- trigonal In6P3As2Sb [P3m1, no. 156]: r2SCAN frequency of the lowest Γ-point optical mode (negative values denote imaginary frequencies) 27.25 cm^-1, average lattice thermal conductivity at 300 K 14.91 W m⁻¹ K⁻¹, basal-plane (⊥ c) lattice thermal conductivity at T = 300 K 16.75 W m⁻¹ K⁻¹, isotopically pure lattice thermal conductivity κ_pure at 300 K, averaged over x, y and z 14.95 W m⁻¹ K⁻¹
- hcp Ag, +2% biaxial strain parallel to (11-20), zero out-of-plane strain: PET-OMat-S (machine-learned potential) frequency of the lowest Γ-point optical mode (negative values denote imaginary frequencies) 42.64 cm^-1
- La2AuSi [Amm2]: SevenNet-0 (machine-learned potential) frequency of the lowest Γ-point optical mode (negative values denote imaginary frequencies) 57.77 cm^-1
- skippenite (Bi2Se2Te), (0001) in-plane biaxial strain of -0.75%: r2SCAN+D3(BJ) frequency of the lowest Γ-point optical mode (negative values denote imaginary frequencies) 42.23 cm^-1